Relaxed structures from a DFT study of a free-standing 0.66 nm thick (100) film of CoSi (P213); 12 atomic layers, both faces Co/Si-terminated and cut 0.87 Å above the next Co/Si layer, with 5.2 Cl atoms/nm² adsorbed in an ordered layer on the top face

They can include metastable forms, forms that only their symmetry keeps from distorting, and reference structures, such as a clean host or a free molecule. Many lattices were held, and may come from another functional.

A film (1 Cl, 6 Co and 6 Si atoms), relaxed in PBEsol:
13
Lattice="4.3833 0 0 0 4.3833 0 0 0 20.3" pbc="T T F"
Co 0.543 0.532 7.587
Si 1.346 2.71 7.558
Si 2.747 0.593 8.19
Co 3.574 2.751 8.383
Si 0.558 1.421 9.692
Co 1.463 3.649 9.671
Co 2.69 1.452 10.534
Si 3.585 3.603 10.525
Co 0.566 0.575 11.788
Si 1.359 2.808 11.969
Co 3.574 2.705 12.64
Si 2.801 0.486 12.734
Cl 2.913 1.649 14.62

A film (1 Cl, 6 Co and 6 Si atoms), relaxed in r2SCAN:
13
Lattice="4.3833 0 0 0 4.3833 0 0 0 20.3" pbc="T T F"
Co 0.54 0.528 7.585
Si 1.349 2.706 7.561
Si 2.742 0.596 8.179
Co 3.574 2.751 8.387
Si 0.558 1.426 9.686
Co 1.463 3.655 9.669
Co 2.689 1.459 10.532
Si 3.587 3.609 10.528
Co 0.567 0.588 11.781
Si 1.36 2.824 11.969
Co 3.576 2.709 12.633
Si 2.799 0.49 12.737
Cl 2.914 1.594 14.645

A film (1 Cl, 6 Co and 6 Si atoms, net moment 1.2 μB), relaxed in r2SCAN:
13
Lattice="4.3833 0 0 0 4.3833 0 0 0 20.3" pbc="T T F"
Si 1.365 2.716 7.525
Co 0.533 0.513 7.558
Si 2.725 0.578 8.1
Co 3.592 2.722 8.4
Si 0.58 1.437 9.685
Co 1.48 3.672 9.681
Si 3.606 3.627 10.48
Co 2.697 1.494 10.597
Co 0.544 0.553 11.799
Si 1.389 2.808 11.97
Si 2.754 0.488 12.712
Co 3.631 2.755 12.743
Cl 2.82 1.574 14.642

A film (1 Cl, 6 Co and 6 Si atoms), relaxed in PBEsol:
13
Lattice="4.3833 0 0 0 4.3833 0 0 0 20.3" pbc="T T F"
Co 0.813 0.516 7.598
Si 1.617 2.698 7.56
Si 3.015 0.583 8.187
Co 3.847 2.743 8.392
Si 0.835 1.41 9.694
Co 1.73 3.637 9.68
Co 2.973 1.458 10.522
Si 3.845 3.604 10.537
Co 0.831 0.544 11.808
Si 1.629 2.761 11.98
Si 3.047 0.502 12.748
Co 3.83 2.647 12.679
Cl 3.358 3.658 14.639

A film (1 Cl, 6 Co and 6 Si atoms), relaxed in r2SCAN:
13
Lattice="4.3833 0 0 0 4.3833 0 0 0 20.3" pbc="T T F"
Co 0.813 0.515 7.593
Si 1.622 2.698 7.561
Si 3.013 0.585 8.175
Co 3.85 2.742 8.394
Si 0.836 1.414 9.689
Co 1.731 3.641 9.676
Co 2.973 1.459 10.519
Si 3.843 3.605 10.54
Co 0.829 0.539 11.801
Si 1.627 2.757 11.982
Co 3.823 2.637 12.677
Si 3.043 0.486 12.752
Cl 3.367 3.684 14.665

A film (1 Cl, 6 Co and 6 Si atoms, net moment 1.6 μB), relaxed in r2SCAN:
13
Lattice="4.3833 0 0 0 4.3833 0 0 0 20.3" pbc="T T F"
Co 0.811 0.506 7.548
Si 1.634 2.704 7.53
Si 3.01 0.578 8.163
Co 3.865 2.73 8.405
Si 0.829 1.417 9.694
Co 1.732 3.659 9.67
Co 2.956 1.464 10.534
Si 3.841 3.607 10.542
Co 0.829 0.53 11.804
Si 1.625 2.754 11.998
Co 3.823 2.638 12.688
Si 3.045 0.484 12.767
Cl 3.369 3.689 14.681
